Calculations on the reaction [CH3O3S]* + HfCp(NMe2)3 → NMe2* + [CH3O3S]Hf(C5H5)(NMe2)2 (HfCp(NMe2)3 = (cyclopentadienyl)tris(dimethylamido)hafnium) at a full inhibitor layer of methanesulfonic acid (bound by MeSO3H + OH* → CH3SO3* + H2O; 3.4 per nm²) on a-SiO₂ with a surface OH coverage of 4.1 per nm² (1.45 nm² supercell) with r²SCAN+rVV10 (remark: not checked against measurements; an unconfirmed saddle; one patch of a glass that a learned potential made; the slab has a lower form) yield a transition-state energy (relative to the separated reactants) of 0.50 eV and an activation barrier (from the adsorbed state) of 1.24 eV.